According to HSE06+SOC, holes in the valence band of La₂Cu₂O₂SeS (space group #99) has a largest ratio of power factor to scattering time at 300 K with a thermopower of at least 100 μV/K in magnitude of 8.8 ×10¹⁰ W/(m K² s). According to r2SCAN+SOC, holes in KScS2 (space group R-3m) has a maximum S²σ/τ at 300 K of 11 ×10¹⁰ W/(m K² s), a maximum S²σ/τ at 600 K of 26 ×10¹⁰ W/(m K² s) and a maximum S²σ/τ at 900 K of 39 ×10¹⁰ W/(m K² s). At the r2SCAN+SOC level, electrons in CuSnSeF (space group P4/nmm) (remark: The undoped crystal's own electrons and holes change the coefficient by 10 μV/K or more up to 10¹⁸ per cm³ at 600 K and up to 10¹⁹ at 900 K, and the second set's often at heavier doping and lower temperature too. Those values hang on the gap, and on giving electrons and holes the same relaxation time. r2SCAN usually makes a gap too narrow. HSE06 gives these bands a gap of 1.23 eV) shows a maximum S²σ/τ at 300 K of 17 ×10¹⁰ W/(m K² s), a maximum S²σ/τ at 600 K of 53 ×10¹⁰ W/(m K² s) and a maximum S²σ/τ at 900 K of 94 ×10¹⁰ W/(m K² s). At the HSE06 level, electrons in TmVO4 (space group I41/amd) shows a maximum S²σ/τ at 300 K of 4.4 ×10¹⁰ W/(m K² s), a maximum S²σ/τ at 600 K of 12 ×10¹⁰ W/(m K² s) and a maximum S²σ/τ at 900 K of 20 ×10¹⁰ W/(m K² s). At the r2SCAN+SOC level, n-type carriers in W₂Se₃S (space group #187) (remark: The undoped crystal's own electrons and holes change the coefficient by 10 μV/K or more up to 10¹⁸ per cm³ at 600 K and up to 10¹⁹ at 900 K, and the second set's often at heavier doping and lower temperature too. Those values hang on the gap, and on giving electrons and holes the same relaxation time. r2SCAN usually makes a gap too narrow. HSE06 gives these bands a gap of 0.77 eV) shows a largest ratio of power factor to scattering time at 900 K with a thermopower of at least 100 μV/K in magnitude of 12 ×10¹⁰ W/(m K² s). According to r2SCAN+SOC, electrons in CaIn2O4 (space group Fd-3m) has a maximum S²σ/τ at 300 K of 2.3 ×10¹⁰ W/(m K² s), a maximum S²σ/τ at 600 K of 6.5 ×10¹⁰ W/(m K² s) and a maximum S²σ/τ at 900 K of 12 ×10¹⁰ W/(m K² s). According to r2SCAN+SOC, n-type carriers in BaCu₂SiS₄ (space group #23) has a maximum S²σ/τ at 300 K of 3.6 ×10¹⁰ W/(m K² s), a maximum S²σ/τ at 600 K of 12 ×10¹⁰ W/(m K² s) and a maximum S²σ/τ at 900 K of 23 ×10¹⁰ W/(m K² s). At the r2SCAN+SOC level, n-type carriers in Ba₃MgGe₂ (space group #72) (remark: The undoped crystal's own electrons and holes change the coefficient by 10 μV/K or more up to 10¹⁹ per cm³ at 600 K and up to 10²⁰ at 900 K, and the second set's often at heavier doping and lower temperature too. Those values hang on the gap, and on giving electrons and holes the same relaxation time. r2SCAN usually makes a gap too narrow. HSE06 gives these bands a gap of 0.46 eV) shows a maximum S²σ/τ at 300 K of 8.7 ×10¹⁰ W/(m K² s), a maximum S²σ/τ at 600 K of 22 ×10¹⁰ W/(m K² s) and a maximum S²σ/τ at 900 K of 32 ×10¹⁰ W/(m K² s). According to HSE06+SOC, holes in the valence band of sulvanite-type copper vanadium telluride has a largest ratio of power factor to scattering time at 300 K with a thermopower of at least 100 μV/K in magnitude of 5.7 ×10¹⁰ W/(m K² s). According to HSE06+SOC, holes in the valence band of La₂Hf₂O₇ (lanthanum hafnium oxide) (space group #36) (remark: The holes are so heavy that they may hop rather than move in bands, which the calculation assumes) has a maximum S²σ/τ at 300 K of 10 ×10¹⁰ W/(m K² s), a maximum S²σ/τ at 600 K of 15 ×10¹⁰ W/(m K² s) and a maximum S²σ/τ at 900 K of 16 ×10¹⁰ W/(m K² s). According to r2SCAN+SOC, holes in the valence band of CaBi₂SnO₆ (space group #146) (remark: The holes are so heavy that they may hop rather than move in bands, which the calculation assumes) has a maximum S²σ/τ at 300 K of 8.7 ×10¹⁰ W/(m K² s), a maximum S²σ/τ at 600 K of 7.9 ×10¹⁰ W/(m K² s) and a maximum S²σ/τ at 900 K of 8.9 ×10¹⁰ W/(m K² s). According to HSE06+SOC, holes in the valence band of CsSi(P₂O₇)F (space group #4) (remark: The holes are so heavy that they may hop rather than move in bands, which the calculation assumes) has a maximum S²σ/τ at 300 K of 9.0 ×10¹⁰ W/(m K² s), a maximum S²σ/τ at 600 K of 12 ×10¹⁰ W/(m K² s) and a maximum S²σ/τ at 900 K of 12 ×10¹⁰ W/(m K² s). According to HSE06+SOC, electrons in Ba3In2WO9 (space group P-3m1) has a maximum S²σ/τ at 300 K of 24 ×10¹⁰ W/(m K² s), a maximum S²σ/τ at 600 K of 23 ×10¹⁰ W/(m K² s) and a maximum S²σ/τ at 900 K of 20 ×10¹⁰ W/(m K² s). At the r2SCAN+SOC level, n-type carriers in IrAsSe (space group #29) shows a maximum S²σ/τ at 300 K of 6.8 ×10¹⁰ W/(m K² s), a maximum S²σ/τ at 600 K of 24 ×10¹⁰ W/(m K² s) and a maximum S²σ/τ at 900 K of 45 ×10¹⁰ W/(m K² s). According to r2SCAN+SOC, holes in the valence band of La₃BiO₃ (space group #12) (remark: The undoped crystal's own electrons and holes change the coefficient by 10 μV/K or more up to 10¹⁸ per cm³ at 600 K and up to 10¹⁹ at 900 K, and the second set's often at heavier doping and lower temperature too. Those values hang on the gap, and on giving electrons and holes the same relaxation time. r2SCAN usually makes a gap too narrow. HSE06 gives these bands a gap of 0.89 eV) has a largest ratio of power factor to scattering time at 300 K with a thermopower of at least 100 μV/K in magnitude of 16 ×10¹⁰ W/(m K² s). According to r2SCAN+SOC, electrons in Sr2BN2Cl (space group Pnma) has a maximum S²σ/τ at 300 K of 2.7 ×10¹⁰ W/(m K² s), a maximum S²σ/τ at 600 K of 7.5 ×10¹⁰ W/(m K² s) and a maximum S²σ/τ at 900 K of 14 ×10¹⁰ W/(m K² s). At the HSE06+SOC level, electrons in SrAg2F8 (space group I422) shows a maximum S²σ/τ at 300 K of 11 ×10¹⁰ W/(m K² s), a maximum S²σ/τ at 600 K of 12 ×10¹⁰ W/(m K² s) and a maximum S²σ/τ at 900 K of 10 ×10¹⁰ W/(m K² s). At the HSE06+SOC level, holes in the valence band of BaSrTiS₄ (space group #11) shows a maximum S²σ/τ at 300 K of 15 ×10¹⁰ W/(m K² s), a maximum S²σ/τ at 600 K of 27 ×10¹⁰ W/(m K² s) and a maximum S²σ/τ at 900 K of 34 ×10¹⁰ W/(m K² s). According to HSE06, holes in Ba2DyBiO6 (space group Fm-3m) has a maximum S²σ/τ at 300 K of 58 ×10¹⁰ W/(m K² s), a maximum S²σ/τ at 600 K of 100 ×10¹⁰ W/(m K² s) and a maximum S²σ/τ at 900 K of 120 ×10¹⁰ W/(m K² s). At the r2SCAN+SOC level, electrons in Rb4OBr2 (space group I4/mmm) (remark: The undoped crystal's own electrons and holes change the coefficient by 10 μV/K or more up to 10¹⁸ per cm³ at 900 K, and the second set's often at heavier doping and lower temperature too. Those values hang on the gap, and on giving electrons and holes the same relaxation time. r2SCAN usually makes a gap too narrow. HSE06 gives these bands a gap of 1.71 eV) shows a maximum S²σ/τ at 300 K of 2.6 ×10¹⁰ W/(m K² s), a maximum S²σ/τ at 600 K of 7.2 ×10¹⁰ W/(m K² s) and a maximum S²σ/τ at 900 K of 13 ×10¹⁰ W/(m K² s). At the HSE06+SOC level, holes in the valence band of RbTl(SO₄)₂ (space group #155) shows a maximum S²σ/τ at 300 K of 9.6 ×10¹⁰ W/(m K² s), a maximum S²σ/τ at 600 K of 15 ×10¹⁰ W/(m K² s) and a maximum S²σ/τ at 900 K of 17 ×10¹⁰ W/(m K² s). At the r2SCAN+SOC level, n-type carriers in weberite-type La₃NbO₇ (space group #62) shows a maximum S²σ/τ at 300 K of 12 ×10¹⁰ W/(m K² s), a maximum S²σ/τ at 600 K of 22 ×10¹⁰ W/(m K² s) and a maximum S²σ/τ at 900 K of 33 ×10¹⁰ W/(m K² s). At the r2SCAN+SOC level, n-type carriers in SC16 gallium(III) arsenide (remark: The undoped crystal's own electrons and holes change the coefficient by 10 μV/K or more up to 10¹⁸ per cm³ at 300 K, up to 10¹⁹ at 600 K and up to 10¹⁹ at 900 K, and the second set's often at heavier doping and lower temperature too. Those values hang on the gap, and on giving electrons and holes the same relaxation time. r2SCAN can close a real gap) shows a maximum S²σ/τ at 300 K of 9.6 ×10¹⁰ W/(m K² s), a maximum S²σ/τ at 600 K of 28 ×10¹⁰ W/(m K² s) and a maximum S²σ/τ at 900 K of 44 ×10¹⁰ W/(m K² s). At the HSE06+SOC level, holes in the valence band of alpha-Zr₂N₂S shows a maximum S²σ/τ at 300 K of 2.8 ×10¹⁰ W/(m K² s), a maximum S²σ/τ at 600 K of 8.8 ×10¹⁰ W/(m K² s) and a maximum S²σ/τ at 900 K of 19 ×10¹⁰ W/(m K² s).